Computed values

Crystal, Space group, Functional, Rigidity modulus [GPa], Elastic modulus (E) [GPa]
tetragonal Cd4SeS3, I-42m, DFT-r2SCAN, 17, 45